First-principles data

| Formula | Space group | Theory | Remark | net magnetization [μB per atom] |
|---|---|---|---|---|
| Ni₇Pd₃ | C2/m | OFR2 | - | 0.61 |
| BaPo | Fm3̄m | DFT (r2SCAN) | - | 0.00 |
| Al2SiTe | I-42d | hybrid DFT (HSE06) | - | 0.00 |
| MnC4H2N8·6H2O | P-1 | r2SCAN+rVV10 | the magnetic order is undecided | 0.15 |
| Sc₆SiS₅ | C2/m | DFT (r2SCAN) | - | 0.00 |
| SnV₂O₆ | P3̄1m | DFT (r2SCAN) | - | 0.22 |
| Ti₃ON₃ | I4̄3m | DFT (r2SCAN) | - | 0.00 |
| Ba2La2Cu2Ti2O11 | P4/mmm | r2SCAN+U | - | 0.00 |